Computed values

HSE03 predicts that an isolated sheet of ordered Sn0.5Ge0.5Se0.25S1.75 (remark: doubtful: it includes the strain energy of another functional's geometry) has an energy of mixing from SnGeSe4 and SnGeS4 as such sheets of 1.022 meV/atom.